Crystal, Space group, Case, Functional, Remark, Result
protolytic elimination of HF from WF6 + H2O2 to form W(OOH)F5 in the gas phase, -, -, ωB97M-V//ωB97X-D3(BJ), -, Eckart tunneling correction factor for the highest transition state at 100 °C 1; Eckart tunneling correction factor for the highest transition state at 200 °C 1; Eckart tunneling correction factor for the highest transition state at 300 °C 1; Eckart tunneling correction factor for the highest transition state at 400 °C 1
decomposition step of surface-bound cyclic C(CH2CH3)(SiI)CHCHCHCH to cyclic C(CH2CH3)(Si)CHCHCHCH plus adsorbed I on Ni/Si-terminated NiSi(111), -, -, harmonic transition-state theory on rev-vdW-DF2, "this method missed its lab check on barriers; the saddle has no imaginary mode on a rigid slab; the surface itself rearranges; the barrier may be too low, as DFT didn't follow the whole path", "decadic logarithm of the forward rate coefficient in s⁻¹ at 200 °C 9.6; decadic logarithm of the forward rate coefficient in s⁻¹ at 300 °C 10.2; decadic logarithm of the forward rate coefficient in s⁻¹ at 400 °C 10.7; log10 of the reverse rate coefficient in s⁻¹ per surface site at 300 °C, for unit coverages of the reacting species 4.6"
pair of neutral Ge and Hf atoms in vacuum, -, "lowest-lying state found, unrestricted orbitals", scalar-relativistic CCSD(T), unlike r2SCAN's, net number of unpaired electrons at 1.3 Å 0.00
"amorphous multicomponent oxide with In, Ga and Zn cations in a mole ratio of 3:1:1", -, "O atom (bonded to 3 In and 1 Zn; 2.92 Å from the defect) at an O vacancy holding one H (charge +1; as H on metal; the missing O was bonded to 2 In and 1 Zn; nearest metals In at 1.8 Å, Zn at 1.9 Å, In at 2.1 Å, In at 3.3 Å and Zn at 3.4 Å)", LAK on r2SCAN geometries, such values missed their lab check; a learned potential made the glass; includes a lasting rearrangement of the glass, oxygen-17 quadrupolar coupling C_Q -2.12 MHz
gaseous CoH2Cl⁻, -, "quartet, anion of: chlorodihydridocobalt", PBE0-D3(BJ)//ωB97X-D3(BJ), -, electronic energy of the doublet relative to the quartet 0.50 eV
Si-terminated fluorite CoSi2(100) under a thin melt-quenched Al2O3 layer, -, "film areal density 49×10¹⁴ cm⁻², averaged over 2 structural models, A = 113 Å²", r2SCAN, not checked against measurements; a learned potential made the layer; the bare face reconstructs in this cell, fraction of reflected electrons with conserved in-plane wavevector 0.50; interband reflection probability of electrons 0.43
HfZrO4, Cmmm, interstitial Zn, r2SCAN with HSE06 band edges + a polaron self-interaction correction, a lower state may be missing, zero-phonon transition energy for hole capture by the q = +1 defect 4.65 eV; lattice relaxation energy for hole capture by the +1 charge state 0.87 eV; average vibrational quantum for hole capture by a center of charge +1 76 meV; Huang–Rhys factor (lower bound) for hole capture in the +1 charge state 11.3; classical hole capture barrier from the configuration coordinate diagram (initial charge +1) 4.12 eV; emission bandwidth at 300 K for hole capture by a center of charge +1 0.64 eV
bare Rh(111), -, "N atom (bonded to 3 Rh of the surface) of reacted NF3 (split into N (on Rh) and 3 × F (on Rh)), coverage 1.01 per nm²", r2SCAN ΔSCF on r2SCAN+rVV10 geometries, "its lab check passed, but had no case like this; other products may be lower", N 1s XPS peak position on a Fermi-referenced binding-energy scale calibrated with one measured line 397.33 eV
clean Si(001)-2×1, -, "band of the antisymmetric Si-Cl stretch of Cl bonded to Si (one mode per cell) at the reacting site after the step SiH2Cl2(g) → SiHCl2* + H* (at the two atoms of one dimer (bare Si and bare Si)), 2.4 nm² cell", r2SCAN+rVV10, "not checked against measurements; this method's intensities are noisy on Si and Ge, and weak ones by twofold or more; the product may have lower forms", IR intensity per cell with the field normal to the surface 0.1 km/mol
Mn substituting for one Ir atom at a depth of 3.8 Å in Ir(100), -, -, RPBE on rescaled rev-vdW-DF2 geometries, "the same calculation in rev-vdW-DF2 missed its lab check on pure metals; the real surface reconstructs, unlike this one", energy change on replacing one Ir with Mn (free-atom Mn and solid Ir references) -3.81 eV
"thermal ALD of Al3Ti on Al-terminated Al3Ti(110) using TiF4, AlCl3 and H2 in sequence", -, "doses: 10 Pa for 2 s then 100 Pa for 10 s then 100 Pa for 10 s, with 5 s purges", a mean-field microkinetic model on rev-vdW-DF2 (worse than guessing on published processes), "this model missed its lab check; saturation is unsure, as dense layers rebuild the surface; etching; that may be false, as this functional puts deposition too far uphill; the amount may depend on the film's assumed reach; the outcome rests on a by-product's vapour pressure, which is very unsure", net Al atom uptake per ALD cycle at 400 °C -11 atoms/nm²; net Ti atom uptake per ALD cycle at 400 °C -3.8 atoms/nm²
gas-phase dissociative ionization e⁻ + Si(O)HMe → Si(O)Me⁺ + H + 2 e⁻, -, -, PBE0-D3(BJ)//ωB97X-D3(BJ), not checked against measurements, thermodynamic threshold (T = 0 K) 11.66 eV